P₁₂O₂₅ (P2₁/m, monoclinic) was studied in r2SCAN+rVV10, where its ΔEf equals -2.04 eV/atom. WMo₃N₆ (P3̄1m, trigonal) was studied in r²SCAN, where its ΔEf equals -0.14 eV/atom. Within r2SCAN+U, BaMgVF₆ (P3̄1m, trigonal) is found to have a ΔEf of -3.67 eV/atom. Co₂ZnGa (I4/mmm, tetragonal) was studied in r²SCAN, where its ΔEf equals -0.07 eV/atom. Within r²SCAN, Al₃O₄ (C2/m, monoclinic) is found to have a ΔEf of -3.10 eV/atom. HgSe (P42/mnm) was studied in r2SCAN+rVV10, where its ΔEf equals -0.18 eV/atom. Experimentally, HgSe (α, F-43m) has a formation enthalpy of -57 kJ/mol (298.15 K, evaluated from vapour pressure, emf and solubility data). YIn2N3 (Cmc21) was studied in r²SCAN, where its ΔEf equals -0.64 eV/atom. BaHgGe₂O₆ (P1, triclinic) was studied in r²SCAN, where its ΔEf equals -1.85 eV/atom.